Calculated properties

stannite SnMnCu2S4 (No. 121); r2SCAN; basal-plane hole effective mass 1.4 m_0; hole effective mass along the c axis 1.2 m_0
Ru2O2F3 (No. 15); r2SCAN; hole band mass in a direction inclined at 4° to [001] 0.60 m_0; hole effective mass along [010] 9.8 m_0; effective hole mass along a direction tilted 4° from the normal to the b–c plane 12 m_0